Calculated properties

According to r²SCAN, In substituting for Ge (site 2 of 8) in Co3Ni5Ge8 (space group Pm) (1 in 16) has a DOS near E_F (about ±0.4 eV) of 0.368 states/eV per atom. According to PBEsol, a neutral Pd vacancy (site 4 of 5) in MgMnPd14 (space group P4/mmm) (32-atom cell) has a DOS near E_F (about ±0.4 eV) of 1.236 states/eV per atom, a spin polarization near the Fermi level of 4.83 % and a largest on-site spin moment of 3.950 Bohr magnetons. At the HSE06 level, Ag3Al4GaSr2 (space group #115) shows a DOS near E_F (about ±0.4 eV) of 0.384 states/eV per atom. According to r2SCAN+rVV10, neutral Cu on the La site (Cu_La) (15-fold site) in Cu2Fe2La3Si4 (space group #71) (33 atoms/cell) has a DOS near E_F (about ±0.4 eV) of 0.602 states/eV per atom. At the r2SCAN+rVV10+SOC level, an Y dopant on a Ca site (Y_Ca) in Al4Ca2GePd3 (space group #115) (substitution level 1/8) shows a DOS near E_F (about ±0.4 eV) of 0.433 states/eV per atom. According to HSE06, a Pd dopant on a Co site (Pd_Co) in L12 Co3V (substitution level 1/24) has a DOS near E_F (about ±0.4 eV) of 0.404 states/eV per atom. At the HSE06 level, Ti substituting for V in VRh3 (space group Pm-3m) (25% Ti) shows a DOS near E_F (about ±0.4 eV) of 0.422 states/eV per atom. At the HSEsol level, C2HfS2Sc3 (space group #156) shows a DOS near E_F (about ±0.4 eV) of 0.217 states/eV per atom. According to OFR2, an In dopant on an Au site (In_Au) in Au2MgY (space group #225) (substitution level 1/16) has a DOS near E_F (about ±0.4 eV) of 0.516 states/eV per atom. According to PBEsol, Cd substituting for Mg in MgYPd (space group P-62m) (1 in 9) has a DOS near E_F (about ±0.4 eV) of 0.733 states/eV per atom. According to r²SCAN, neutral Sn on the Hg site (Sn_Hg) in Cu2HgSe3SnTe (space group #8) (32 atoms/cell) has a DOS near E_F (about ±0.4 eV) of 0.115 states/eV per atom. At the PBEsol level, Al8HfSc3 (space group #156) shows a DOS near E_F (about ±0.4 eV) of 0.530 states/eV per atom.